- NiRh(100) (I4₁/amd, tetragonal), film 5.4 angstroms in thickness: PET-OMat-S (machine-learned potential) surface energy 2.33 J m⁻²
- TaMn5Al4 (P4/mmm), (101) surface, 11.7 Å film: DFT-PBEsol surface energy 2.52 J m⁻²
- KF (Pm-3m), (110) surface, 6.7 Å film: WC surface energy 0.36 J m⁻²
- MgZn2S2Te (Imm2), (100) surface, 8.0 Å film: hybrid DFT (HSE06) surface energy 0.30 J m⁻²
- HgCdO₂(11-20) (R-3m, rhombohedral), film 5.2 angstroms in thickness: DFT-PBEsol surface energy 0.51 J m⁻²
- PdIrLa₂(110) (Fm-3m, cubic), film 10.1 angstroms in thickness: SOGGA (remark: doubtful: it includes the strain energy of another functional's geometry) surface energy 0.88 J m⁻²
- Ni₂PtCo₃Fe₄(110) (P4mm, tetragonal), film 8.0 angstroms in thickness: WC (remark: doubtful: it includes the strain energy of another functional's geometry) surface energy 2.53 J m⁻²
- Cu₈AuNi₂(001) (C2/m, monoclinic), film 5.5 angstroms in thickness: vdW-DF3-opt1 (remark: doubtful: it includes the strain energy of another functional's geometry) surface energy 2.36 J m⁻²
- CoSmGe(100) (Pnma, orthorhombic), film 3.6 angstroms in thickness: MACE-MPA-0 (machine-learned potential) surface energy 1.22 J m⁻²
- Zn₃CdS₄(11-20) (R3m, rhombohedral), film 3.9 angstroms in thickness: DFT (r2SCAN) surface energy 0.38 J m⁻²
- IrLa₂Ca(11-20) (R-3m, rhombohedral), film 6.2 angstroms in thickness: BEEF-vdW (remark: doubtful: it includes the strain energy of another functional's geometry) surface energy 0.79 J m⁻²
- GaZn₂Ti₃(100) (Cmmm, orthorhombic), film 7.9 angstroms in thickness: r2SCAN+SOC (remark: doubtful: it includes the strain energy of another functional's geometry) surface energy 1.83 J m⁻²
- In₃SbS₆(010) (P2₁/m, monoclinic), film 3.8 angstroms in thickness: DFT-PBEsol surface energy 0.29 J m⁻²
- Ga₂RuCa(11-20) (R-3m, rhombohedral), film 6.3 angstroms in thickness: PET-MAD-S 1.6 (machine-learned potential) surface energy 1.36 J m⁻²
- NbNa₃Se₄(001) (I-43m, cubic), film 14.7 angstroms in thickness: DFT (r2SCAN) surface energy 0.22 J m⁻²
- AgBO₂(001) (C2/c, monoclinic), film 7.6 angstroms in thickness: DFT (r2SCAN) surface energy 0.67 J m⁻²
- Al₂CeGe₂(11-20) (P-3m1, trigonal), film 6.4 angstroms in thickness: optB86b-vdW+SOC (remark: doubtful: it includes the strain energy of another functional's geometry) surface energy 1.10 J m⁻²
- CrV₅(100) (Cmmm, orthorhombic), film 8.3 angstroms in thickness: DFT (r2SCAN) surface energy 2.75 J m⁻²
- La5Ag4Cu (P4/mmm), (101) surface, 10.8 Å film: vdW-DF-cx (remark: doubtful: it includes the strain energy of another functional's geometry) surface energy 1.28 J m⁻²
- Sr₂OTe(010) (Cmcm, orthorhombic), film 14.6 angstroms in thickness: SevenNet-0+D3(BJ) (machine-learned potential) surface energy 0.50 J m⁻²
- ZrS (P4/nmm), (100) surface, 8.9 Å film: DFT-PBEsol surface energy 1.35 J m⁻²
- LiNaTe(010) (Pnma, orthorhombic), film 11.4 angstroms in thickness: DFT (r2SCAN) surface energy 0.44 J m⁻²
- AuSb (R-3m), (11-20) surface, 4.1 Å film: DFT-PBEsol surface energy 0.55 J m⁻²
- Ni₄Pt₅(001) (C2/m, monoclinic), film 22.7 angstroms in thickness: DFT-PBEsol surface energy 2.29 J m⁻²
- CrV₇(100) (I4/mmm, tetragonal), film 6.2 angstroms in thickness: PET-OMat-S (machine-learned potential) surface energy 2.50 J m⁻²
- Ag₂ClF₂(001) (Fddd, orthorhombic), film 4.7 angstroms in thickness: hybrid DFT (HSE06) (remark: doubtful: it includes the strain energy of another functional's geometry) surface energy 0.17 J m⁻²
- Ni₃Ge(100) (I4/mmm, tetragonal), film 7.2 angstroms in thickness: DFT (LDA) (remark: doubtful: it includes the strain energy of another functional's geometry) surface energy 2.37 J m⁻²
- InBi₃Te₆(010) (Cmc2₁, orthorhombic), film 7.6 angstroms in thickness: revTPSS (remark: doubtful: it includes the strain energy of another functional's geometry) surface energy 0.17 J m⁻²
- La3In2Ga2 (C2/m), (010) surface, 8.3 Å film: hybrid DFT (HSE06) (remark: doubtful: it includes the strain energy of another functional's geometry) surface energy 0.97 J m⁻²
- Zn₅Ag₄(100) (I4/mmm, tetragonal), film 16.5 angstroms in thickness: DFT-PBEsol surface energy 1.20 J m⁻²
- Al₂GaRu₃(010) (Cmmm, orthorhombic), film 19.0 angstroms in thickness: hybrid DFT (HSE06) (remark: doubtful: it includes the strain energy of another functional's geometry) surface energy 2.53 J m⁻²
- Ca2Zn2SiGe (P-6m2), (11-20) surface, 6.3 Å film: DFT-PBEsol surface energy 1.26 J m⁻²